Calculations on a lone Hf adatom at a square-microfaceted A step on Pt(111) with GGA-PBEsol (remark: the adatom is metastable, as it's lower once it enters or rearranges the surface) yield a shortest distance to an Pt atom at the bottom of the step of 2.54 Å, an AIM atomic charge at the step's foot of 1.67 e and a Hirshfeld local magnetic moment magnitude at the bottom of the step of 0.00 μ_B.